With r2SCAN, we obtain for NaLi2AsS4 (space group Pmn21) a density-of-states mass of conduction electrons of 2.1 m0, an effective density of states in the conduction band at room temperature of 7.8e+19 cm⁻³, an energy separation to the next conduction band of 0.00 eV, a hole effective mass of 1.5 m0, a m*_DOS,h of 1.6 m0 and a VB effective density of states at room temperature of 4.8e+19 cm⁻³. Calculations on MnI2·2H2O (space group C2/m) with r2SCAN+U+rVV10 yield a density-of-states mass of conduction electrons of 2.7 m0, an effective density of states in the conduction band at room temperature of 1.1e+20 cm⁻³, an E(next same-spin CB) − E(lowest CB) of 0.11 eV, a hole effective mass of 1.3 m0, a m*_DOS,h of 3.6 m0 and a VB effective density of states at room temperature of 1.7e+20 cm⁻³. With r2SCAN+rVV10, we obtain for C12H18BrN4O3Re (space group P-1) a density-of-states mass of conduction electrons of 8.3 m0, an effective density of states in the conduction band at room temperature of 6e+20 cm⁻³, an energy separation to the next conduction band of 0.00 eV, a m*_DOS,h of 18 m0, a VB effective density of states at room temperature of 1.9e+21 cm⁻³ and an energy spacing of the two uppermost valence bands of 0.01 eV. Calculations on Ce2Cu2O2TeSe (space group P4mm) with r2SCAN yield a density-of-states mass of conduction electrons of 1.2 m0, an effective density of states in the conduction band at room temperature of 3.4e+19 cm⁻³, an E(next same-spin CB) − E(lowest CB) of 0.15 eV, an exchange splitting between the conduction band minima of the two spin channels of 0.48 eV, a hole effective mass of 13 m0 and a m*_DOS,h of 5.5 m0. Calculations on RbTl2CdCl5 (space group Immm) with r2SCAN+rVV10 yield a density-of-states mass of conduction electrons of 0.40 m0, an effective density of states in the conduction band at room temperature of 6.3e+18 cm⁻³, an energy separation to the next conduction band of 0.74 eV, a hole effective mass of 0.83 m0, a m*_DOS,h of 2.2 m0 and a VB effective density of states at room temperature of 8.3e+19 cm⁻³. With r2SCAN+rVV10, we obtain for KCuZrCl6 (space group P-31c) a density-of-states mass of conduction electrons of 5.5 m0, an effective density of states in the conduction band at room temperature of 3.3e+20 cm⁻³, an energy separation to the next conduction band of 0.00 eV, a m*_DOS,h of 39 m0, a VB effective density of states at room temperature of 6.2e+21 cm⁻³ and an energy spacing of the two uppermost valence bands of 0.00 eV. Calculations on NaBi(SeO4)2 (space group C2/m) with r2SCAN yield a density-of-states mass of conduction electrons of 0.79 m0, an effective density of states in the conduction band at room temperature of 1.8e+19 cm⁻³, an energy separation to the next conduction band of 0.83 eV, a hole effective mass of 3.2 m0, a m*_DOS,h of 8.1 m0 and a VB effective density of states at room temperature of 5.8e+20 cm⁻³. Calculations on Na2LiI2Br (space group Cmc21) with r2SCAN+rVV10 yield a density-of-states mass of conduction electrons of 0.31 m0, an effective density of states in the conduction band at room temperature of 4.4e+18 cm⁻³, an energy separation to the next conduction band of 0.82 eV, a hole effective mass of 1.8 m0, a m*_DOS,h of 3.1 m0 and a VB effective density of states at room temperature of 1.4e+20 cm⁻³. With r2SCAN, we obtain for Bi24V2O41 (space group P222) a density-of-states mass of conduction electrons of 1.1 m0, an effective density of states in the conduction band at room temperature of 2.8e+19 cm⁻³, an energy separation to the next conduction band of 0.09 eV, a hole effective mass of 1.6 m0, a m*_DOS,h of 2.7 m0 and a VB effective density of states at room temperature of 1.1e+20 cm⁻³. With r2SCAN+rVV10, we obtain for Ag2(NH3)4SO4 (space group P-421c) a density-of-states mass of conduction electrons of 0.85 m0, an effective density of states in the conduction band at room temperature of 2e+19 cm⁻³, an energy separation to the next conduction band of 0.88 eV, a hole effective mass of 1.3 m0, a m*_DOS,h of 3.3 m0 and a VB effective density of states at room temperature of 1.5e+20 cm⁻³. Calculations on Tl2ZrI4Br2 (space group C2/m) with r2SCAN+rVV10 yield a density-of-states mass of conduction electrons of 1.7 m0, an effective density of states in the conduction band at room temperature of 5.5e+19 cm⁻³, an energy separation to the next conduction band of 0.23 eV, a hole effective mass of 1.0 m0, a m*_DOS,h of 2.0 m0 and a VB effective density of states at room temperature of 7e+19 cm⁻³. With r2SCAN, we obtain for InRhF6 (space group R-3) a density-of-states mass of conduction electrons of 4.9 m0, an effective density of states in the conduction band at room temperature of 2.7e+20 cm⁻³, an energy separation to the next conduction band of 0.56 eV, a hole effective mass of 12 m0, a m*_DOS,h of 19 m0 and a VB effective density of states at room temperature of 2e+21 cm⁻³. With r2SCAN+rVV10, we obtain for NbF5 (space group Pnma) a density-of-states mass of conduction electrons of 13 m0, an effective density of states in the conduction band at room temperature of 1.1e+21 cm⁻³, an energy separation to the next conduction band of 0.00 eV, a hole effective mass of 22 m0, a m*_DOS,h of 32 m0 and a VB effective density of states at room temperature of 4.6e+21 cm⁻³. With r2SCAN, we obtain for Zn2(BO3)Cl (space group R-3c) a density-of-states mass of conduction electrons of 0.49 m0, an effective density of states in the conduction band at room temperature of 8.6e+18 cm⁻³, an energy separation to the next conduction band of 1.35 eV, a hole effective mass of 2.3 m0, a m*_DOS,h of 7.9 m0 and a VB effective density of states at room temperature of 5.6e+20 cm⁻³. With r2SCAN, we obtain for Eu6NpO12 (space group R-3) a density-of-states mass of conduction electrons of 7.5 m0, an effective density of states in the conduction band at room temperature of 5.1e+20 cm⁻³, an E(next same-spin CB) − E(lowest CB) of 0.00 eV, an exchange splitting between the conduction band minima of the two spin channels of 1.62 eV, a hole effective mass of 7.4 m0 and a m*_DOS,h of 9.3 m0. With r2SCAN, we obtain for ErSbO4 (space group P21/c) a density-of-states mass of conduction electrons of 0.49 m0, an effective density of states in the conduction band at room temperature of 8.6e+18 cm⁻³, an energy separation to the next conduction band of 1.63 eV, a hole effective mass of 5.2 m0, a m*_DOS,h of 6.8 m0 and a VB effective density of states at room temperature of 4.5e+20 cm⁻³. Calculations on C2H6N2S (space group P-1) with r2SCAN+rVV10 yield a density-of-states mass of conduction electrons of 3.8 m0, an effective density of states in the conduction band at room temperature of 1.8e+20 cm⁻³, an energy separation to the next conduction band of 0.08 eV, a hole effective mass of 4.0 m0, a m*_DOS,h of 5.5 m0 and a VB effective density of states at room temperature of 3.2e+20 cm⁻³. Calculations on Na3Ag2SbO6 (space group C2/m) with r2SCAN yield a density-of-states mass of conduction electrons of 15 m0, an effective density of states in the conduction band at room temperature of 1.5e+21 cm⁻³, an E(next same-spin CB) − E(lowest CB) of 0.05 eV, a hole effective mass of 6.3 m0, a m*_DOS,h of 9.4 m0 and a VB effective density of states at room temperature of 7.3e+20 cm⁻³. When B (β-rhombohedral, R-3m) is measured, the hole mass is 1.8 m_e. Calculations on alpha-B with r2SCAN yield a density-of-states mass of conduction electrons of 3.0 m0, an effective density of states in the conduction band at room temperature of 1.3e+20 cm⁻³, an energy separation to the next conduction band of 0.98 eV, a hole effective mass of 0.28 m0, a m*_DOS,h of 0.43 m0 and a VB effective density of states at room temperature of 7.1e+18 cm⁻³. With r2SCAN+rVV10, we obtain for CsAcSeS (space group R3m) a density-of-states mass of conduction electrons of 1.4 m0, an effective density of states in the conduction band at room temperature of 4.1e+19 cm⁻³, an energy separation to the next conduction band of 1.78 eV, a hole effective mass of 2.6 m0, a m*_DOS,h of 6.2 m0 and a VB effective density of states at room temperature of 3.9e+20 cm⁻³. With r2SCAN, we obtain for Sr5Au2O8 (space group I4/mmm) a density-of-states mass of conduction electrons of 0.73 m0, an effective density of states in the conduction band at room temperature of 1.6e+19 cm⁻³, an energy separation to the next conduction band of 1.20 eV, a hole effective mass of 1.7 m0, a m*_DOS,h of 1.8 m0 and a VB effective density of states at room temperature of 5.9e+19 cm⁻³. Calculations on C20H16N2O (space group P-1) with r2SCAN+rVV10 yield a density-of-states mass of conduction electrons of 11 m0, an effective density of states in the conduction band at room temperature of 8.6e+20 cm⁻³, an energy separation to the next conduction band of 0.19 eV, a hole effective mass of 7.7 m0, a m*_DOS,h of 6.3 m0 and a VB effective density of states at room temperature of 4e+20 cm⁻³. Calculations on C10H10Cl2N2S2Zn (space group C2/c) with r2SCAN+rVV10 yield a density-of-states mass of conduction electrons of 6.1 m0, an effective density of states in the conduction band at room temperature of 3.8e+20 cm⁻³, an energy separation to the next conduction band of 0.00 eV, a hole effective mass of 4.5 m0, a m*_DOS,h of 7.0 m0 and a VB effective density of states at room temperature of 4.6e+20 cm⁻³. With r2SCAN+rVV10, we obtain for Cs4PuO5 (space group I4) a density-of-states mass of conduction electrons of 20 m0, an effective density of states in the conduction band at room temperature of 2.2e+21 cm⁻³, an E(next same-spin CB) − E(lowest CB) of 0.10 eV, a m*_DOS,h of 22 m0, a VB effective density of states at room temperature of 2.5e+21 cm⁻³ and a spacing between the uppermost valence band and the next one of like spin of 0.78 eV.